DFT results

(2×2)-O_fcc/Ir(111) at θ_O = 0.25, surface Ir atom (bonded to 12 Ir; 3.4 Å below the surface's top heavy atom; one of 16 alike)
functional: PBEsol ΔSCF on r2SCAN+rVV10 geometries
Ir 4f7/2 core-level binding energy (CLBE, Fermi-level reference, aligned to one measured peak): 60.88 eV
XPS chemical shift of Ir 4f7/2 from the substrate component: 0.08 eV